DFT results

Calculations on AlGa3S6 (P1) with PBEsol+D3(BJ) yield an enthalpy of formation of -0.9 eV atom⁻¹.
Calculations on orthorhombic Ti3Fe6In2Ga (Immm) with LDA (remark: doubtful: it includes the strain energy of another functional's geometry) yield an enthalpy of formation of -0.3 eV atom⁻¹.